First-principles data

## orthorhombic nickel monosilicide (space group Pnma, no. 62), (1 0 0) facet, MnP-type structure, axes b < a < c, 15.3 Å slab, cut between atomic planes 0.87 Å apart, with Ni outermost on one side and Si on the other, reconstructed in a cell of 5.56 × 6.69 Å, on the side cut with Si outermost, for the Ni atom 1.76 Å below the outermost atom
DFT (r2SCAN) results
remark: r2SCAN probably overstates the clean faces' magnetism
Bader charge: -0.65 e
nearest Ni–Si separation: 2.248 Å

## CdTe (space group F-43m), (111) surface, 18.9 Å slab, with a stepped cut in a cell of 9.27 × 9.27 Å at 60°, on one of the slab's two faces, for the Te atom 0.02 Å below the outermost atom
DFT (r2SCAN) results
remark: may depend on the slab's thickness
Bader charge: -0.50 e
nearest Te–Cd separation: 2.74 Å